Within LAK, trigonal OZr₂ in P3̄m1, #164 is found to have a volume of 17 Å³ per atom.

tetragonal AsIrZr in P4/nmm, #129 was studied in PET-OMat-S (machine-learned potential), where its GH equals 31.06 GPa, its Hill Young's modulus EH equals 86.42 GPa, its elastic stiffness c11 equals 163.5 GPa, its elastic stiffness c12 equals 145.2 GPa, its elastic stiffness c13 equals 95.29 GPa and its elastic stiffness c33 equals 192.9 GPa.

Within hybrid DFT (HSE06), orthorhombic Cl₅KNa₄ in Immm, #71 is found to have a bulk modulus of 23 GPa.

tetragonal MnPt₇Si₂ in I4/mmm, #139 ([001] axis strained uniaxially by -3%) was studied in PET-OMat-S (machine-learned potential), where its volume equals 15 Å³ per atom.

orthorhombic LaPPt₂ in Cmmm, #65 was studied in MACE-MPA-0 (machine-learned potential), where its formation energy equals -1.1 eV atom⁻¹.

hexagonal Co₃Pd in P6₃/mmc, #194 (120° magnetic order) was studied in DFT (r2SCAN), where its magnetic moment equals 0.0 μB/atom.

Within GW (G0W0@PBE), AlB5N6 in P3m1 is found to have a theoretical minimum vertical band gap of 6.274 eV.

Within DFT (r2SCAN), tetragonal LaMnNP in P4/nmm, #129 ((001) biaxial strain, ε∥ = +3%, ε⊥ = 0) is found to have a DOS near EF (about ±0.2 eV) of 0.158 states/eV per atom, a spin polarization near EF of 25.09 % and a largest atomic spin magnetic moment of 2.034 μ_B.

tetragonal Co₆Sc₄TaTi in I4/mmm, #139 was studied in SevenNet-0 (machine-learned potential) (remark: without LO-TO splitting), where its top zone-centre optical mode equals 218 cm^-1.

Sr2MgI6 in C2/m was studied in SOGGA, where its directionally averaged hole effective mass (harmonic mean) equals 0.787 m0.

cubic Cu₂MgNb in Fm3̄m, #225 was studied in DFT-LDA, where its formation energy equals 0.1 eV atom⁻¹.

tetragonal FeO₄Sb in I4₁md, #109 (ε_biax = +1.2% in the (001) plane) was studied in hybrid DFT (HSE06), where its magnetic moment equals 0.0 μB/atom.

Within DD-RSH-CAM, rhombohedral As₂S₂Se in R3m, #160 (ε_biax = -0.5% in the (0001) plane) is found to have a theoretical minimum vertical band gap of 1.122 eV.

Within DFT (r2SCAN), MgCu7S5Se3 in P3m1 (+1% biaxial strain in the (0001) plane) is found to have a theoretical band gap Eg of 0.0 eV.

Within PBEsol+SOC, tetragonal Au₂Mn in I4/mmm, #139 is found to have a magnetic moment of 1.3 μB/atom. Experiment gives Au2Mn (I4/mmm) a saturation moment per atom of 1.16 μB (in a saturating field, field-induced ferromagnetic state, above 20 kOe).

Within DFT (r2SCAN), Na4TeO5 in I4 is found to have a me* of 0.51 m0.